Simulation summary

Crystal, Symmetry, Method, Result
Nb3Be3Ga2, "Cmcm, No. 63", r2SCAN, "Nb 4d orbital occupancy per atom 4.2; niobium 4d band centre (filled states only, Fermi level at zero) -1.93 eV; Ga 4s orbital occupancy per atom 0.8; gallium 4s band centre (filled states only, Fermi level at zero) -7.41 eV; Ga 4p orbital occupancy per atom 2.1; gallium 4p band centre (filled states only, Fermi level at zero) -3.28 eV"
Ba3Au9Sn2, Immm, r2SCAN, "Sn 5p orbital occupancy per atom 2.9; tin 5p band centre (filled states only, Fermi level at zero) -3.35 eV"
C9H16N2O7S, P21, r2SCAN+rVV10, C 2p orbital occupancy per atom 2.6; occupied C 2p band centre relative to the VBM -4.87 eV; H 1s orbital occupancy per atom 0.6; occupied H 1s band centre relative to the VBM -5.39 eV; O 2p orbital occupancy per atom 4.7; occupied O 2p band centre relative to the VBM -3.36 eV
Sc4RhGa3, "P4/mmm, No. 123", r2SCAN, "Sc 3d orbital occupancy per atom 1.9; scandium 3d band centre (filled states only, Fermi level at zero) -2.12 eV; Rh 4d orbital occupancy per atom 8.4; rhodium 4d band centre (filled states only, Fermi level at zero) -2.89 eV; Ga 4s orbital occupancy per atom 1.2; gallium 4s band centre (filled states only, Fermi level at zero) -6.73 eV"
BaAlNpO6, "P312, No. 149", r2SCAN, Ba 5p orbital occupancy per atom 5.9; occupied Ba 5p band centre relative to the VBM -10.19 eV; Al 3p orbital occupancy per atom 0.6; occupied Al 3p band centre relative to the VBM -3.64 eV; Np 6d orbital occupancy per atom 1.7; occupied Np 6d band centre relative to the VBM -3.47 eV
CaAl2GeO6, "C2/c, No. 15", r2SCAN, Al 3p orbital occupancy per atom 0.7; occupied Al 3p band centre relative to the VBM -3.53 eV; Ge 4s orbital occupancy per atom 0.5; occupied Ge 4s band centre relative to the VBM -7.48 eV; Ge 4p orbital occupancy per atom 1.0; occupied Ge 4p band centre relative to the VBM -4.29 eV
C6H12CaN4O9S2, "P-1, No. 2", r2SCAN+rVV10, H 1s orbital occupancy per atom 0.5; occupied H 1s band centre relative to the VBM -6.60 eV; S 3p orbital occupancy per atom 1.5; occupied S 3p band centre relative to the VBM -6.89 eV
PtV2Te6, "C2/m, No. 12", r2SCAN+rVV10, "Pt 5d orbital occupancy per atom 9.0; platinum 5d band centre (filled states only, Fermi level at zero) -3.29 eV; V 3d orbital occupancy per atom 4.0; vanadium 3d band centre (filled states only, Fermi level at zero) -1.80 eV; Te 5s orbital occupancy per atom 1.9; tellurium 5s band centre (filled states only, Fermi level at zero) -11.54 eV"
Zr2Fe12P7, "P-6, No. 174", r2SCAN, "Zr 4d orbital occupancy per atom 3.2; zirconium 4d band centre (filled states only, Fermi level at zero) -2.97 eV; Fe 3d orbital occupancy per atom 6.9; iron 3d band centre (filled states only, Fermi level at zero) -2.25 eV; P 3p orbital occupancy per atom 3.7; phosphorus 3p band centre (filled states only, Fermi level at zero) -5.37 eV"
KLi2PbF8, "P-1, No. 2", r2SCAN, F 2p orbital occupancy per atom 5.6; occupied F 2p band centre relative to the VBM -1.68 eV
antifluorite Li2Te, "Fm-3m, No. 225", r2SCAN, Te 5s orbital occupancy per atom 1.7; occupied Te 5s band centre relative to the VBM -9.82 eV; Te 5p orbital occupancy per atom 5.3; occupied Te 5p band centre relative to the VBM -1.37 eV
GeVO2, C2/m, r2SCAN+U, "Ge 4s orbital occupancy per atom 1.6; germanium 4s band centre (filled states only, Fermi level at zero) -7.27 eV; Ge 4p orbital occupancy per atom 1.8; germanium 4p band centre (filled states only, Fermi level at zero) -4.31 eV; V 3d orbital occupancy per atom 3.1; vanadium 3d band centre (filled states only, Fermi level at zero) -2.80 eV"
U2RhC2, I4/mmm, r2SCAN, "U 6d orbital occupancy per atom 2.6; U 5f orbital occupancy per atom 2.7; uranium 5f band centre (filled states only, Fermi level at zero) -1.17 eV; Rh 4d orbital occupancy per atom 8.1; rhodium 4d band centre (filled states only, Fermi level at zero) -2.94 eV; C 2p orbital occupancy per atom 2.9"
Fr2RbBr3, "P-3m1, No. 164", r2SCAN+rVV10, Rb 4p orbital occupancy per atom 6.0; occupied Rb 4p band centre relative to the VBM -8.72 eV; Br 4p orbital occupancy per atom 5.8; occupied Br 4p band centre relative to the VBM -0.30 eV
Tl2U3O8(IO3)4, "P-1, No. 2", r2SCAN, Tl 6s orbital occupancy per atom 1.9; occupied Tl 6s band centre relative to the VBM -2.07 eV; Tl 6p orbital occupancy per atom 0.4; occupied Tl 6p band centre relative to the VBM -3.02 eV; U 6d orbital occupancy per atom 1.7; occupied U 6d band centre relative to the VBM -3.53 eV
BiTiRuO6, "P312, No. 149", r2SCAN, Bi 6s orbital occupancy per atom 1.8; occupied Bi 6s band centre relative to the VBM -8.74 eV; Bi 6p orbital occupancy per atom 1.1; occupied Bi 6p band centre relative to the VBM -4.78 eV; Ti 3d orbital occupancy per atom 1.9; occupied Ti 3d band centre relative to the VBM -4.22 eV
La2Ir4Ge3Sb, "P-4m2, No. 115", r2SCAN, "La 5d orbital occupancy per atom 2.1; lanthanum 5d band centre (filled states only, Fermi level at zero) -2.90 eV; La 4f orbital occupancy per atom 0.2; lanthanum 4f band centre (filled states only, Fermi level at zero) -2.03 eV; Ir 5d orbital occupancy per atom 8.1; iridium 5d band centre (filled states only, Fermi level at zero) -3.03 eV"
NaCaPO4, Cmcm, r2SCAN, P 3p orbital occupancy per atom 1.1; occupied P 3p band centre relative to the VBM -4.75 eV; O 2p orbital occupancy per atom 5.2; occupied O 2p band centre relative to the VBM -2.45 eV
HfCoCuSn, "F-43m, No. 216", r2SCAN, Sn 5s orbital occupancy per atom 1.3; occupied Sn 5s band centre relative to the VBM -8.97 eV; Sn 5p orbital occupancy per atom 3.2; occupied Sn 5p band centre relative to the VBM -4.12 eV
Ba2PtIn3, "Cm, No. 8", r2SCAN, "Ba 5p orbital occupancy per atom 5.9; barium 5p band centre (filled states only, Fermi level at zero) -13.95 eV; Pt 5d orbital occupancy per atom 9.2; platinum 5d band centre (filled states only, Fermi level at zero) -2.72 eV; In 5s orbital occupancy per atom 1.4; indium 5s band centre (filled states only, Fermi level at zero) -5.27 eV"
NbCuGe, "P4/nmm, No. 129", r2SCAN, "Ge 4p orbital occupancy per atom 3.1; germanium 4p band centre (filled states only, Fermi level at zero) -4.16 eV"
Mn4CuGaC2, P-6m2, r2SCAN, "Ga 4p orbital occupancy per atom 2.4; gallium 4p band centre (filled states only, Fermi level at zero) -3.99 eV; C 2p orbital occupancy per atom 3.4; carbon 2p band centre (filled states only, Fermi level at zero) -5.29 eV"
BaCd2P2, "P-3m1, No. 164", r2SCAN+rVV10, Ba 5p orbital occupancy per atom 6.0; occupied Ba 5p band centre relative to the VBM -13.15 eV; Cd 4d orbital occupancy per atom 10; occupied Cd 4d band centre relative to the VBM -8.62 eV; P 3p orbital occupancy per atom 4.8; occupied P 3p band centre relative to the VBM -2.11 eV
Cs2TlFeF6, "Fm-3m, No. 225", r2SCAN+U, Fe 3d orbital occupancy per atom 5.5; occupied Fe 3d band centre relative to the VBM -5.89 eV; F 2p orbital occupancy per atom 5.7; occupied F 2p band centre relative to the VBM -2.93 eV